First-principles data

r2SCAN+rVV10 predicts that CsAgLaBr5 [C2/c] has an electron effective mass at 8° from [101] of 14 m0, an electron m* (∥ b) of 24 m0 and an electron effective mass at 17° from [10−1] of 25 m0.

r2SCAN+rVV10 predicts that CuMg5Cl12 [C2/m] has an electron m* (∥ b) of 7.7 m0.

r2SCAN+rVV10 predicts that Fr3KCl4 [Cmmm] has an electron m* (∥ c) of 0.38 m0, an electron m* (∥ b) of 0.39 m0 and an electron effective mass along [100] of 0.40 m0.

r2SCAN+rVV10 predicts that Rb2ReI2Cl4 [C2/m] has an effective electron mass at 15° to the ab-plane normal of 9.0 m0, an electron m* (∥ b) of 11 m0 and a m_e* (15° from [100]) of 13 m0.

r2SCAN+rVV10 gives Ca2(O2)Br2 [C2/m] an electron m* (∥ b) of 0.46 m0 and an electron effective mass along [100] of 50 m0.

r2SCAN+U gives SrMnSi2O6 [C2/c] an electron effective mass at 22° from [10−1] of 0.41 m0, an electron m* (∥ b) of 0.43 m0 and an electron effective mass at 13° from [101] of 0.44 m0.

DFT-r2SCAN gives RbK2AlF6 [P21/c] an electron m* (∥ b) of 0.56 m0 and a conduction-band effective mass normal to that direction of 0.55 m0.

DFT-r2SCAN gives ordered Ba0.25Sr0.75TiO3 [I4mm] a m_e* (∥ ab) of 0.46 m0 and an electron m* (∥ c) of 9.3 m0.